Simulation summary

* thermal ALD of TiSi2 on Si-terminated C54-TiSi2(111) from TiI4, then SiH2Cl2, doses: 10 Pa for 2 s then 100 Pa for 10 s, with 5 s purges: a mean-field microkinetic model on optB88-vdW//rev-vdW-DF2 (worse than guessing on published processes) (remark: this model missed its lab check; some by-products' volatility is assumed; saturation is unsure, as dense layers rebuild the surface; no growth of TiSi2; that may be false, as this functional puts deposition too far uphill) net Si growth per cycle (200 °C) 0.028 atoms/nm², net Ti growth per cycle (200 °C) 0.014 atoms/nm², net Si growth per cycle (300 °C) 0.22 atoms/nm², net Ti growth per cycle (300 °C) 0.11 atoms/nm², net Si growth per cycle (400 °C) 0.20 atoms/nm², net Ti growth per cycle (400 °C) 0.10 atoms/nm²
* thermal ALD of WSi2 on Si-terminated tetragonal WSi2(112) from W((CH3)3CN)2(N(CH3)2)2, then SiHCl3, then H2, doses: 10 Pa for 2 s then 100 Pa for 10 s then 100 Pa for 10 s, with 5 s purges: a mean-field microkinetic model on r2SCAN+rVV10//rev-vdW-DF2 (worse than guessing on published processes) (remark: this model missed its lab check; growth from the precursor alone may be false; the model has no sink for the precursor's carbon, so any that stays limits growth; some by-products' volatility is assumed; saturation is unsure, as dense layers rebuild the surface; no growth of WSi2, with solid Si3N4 favoured; that may be false, as this functional puts deposition too far uphill; not yet steady) net Si growth per cycle (300 °C) 0.00 atoms/nm², net W growth per cycle (300 °C) 0.014 atoms/nm², net Si growth per cycle (400 °C) 0.037 atoms/nm², net W growth per cycle (400 °C) 0.11 atoms/nm²
* thermal ALD of TaSi2 on Si-terminated TaSi2(10-12) from Ta(N(CH3)2)5, then Si2Cl6, then H2, doses: 10 Pa for 2 s then 100 Pa for 10 s then 100 Pa for 10 s, with 5 s purges: a mean-field microkinetic model on r2SCAN+rVV10//rev-vdW-DF2 (worse than guessing on published processes) (remark: this model missed its lab check; the model has no sink for the precursor's carbon, so any that stays limits growth; saturation is unsure, as dense layers rebuild the surface; no growth of TaSi2, with solid SiC favoured; that may be false, as this functional puts deposition too far uphill) net Si growth per cycle (400 °C) 0.028 atoms/nm², net Ta growth per cycle (400 °C) 0.014 atoms/nm²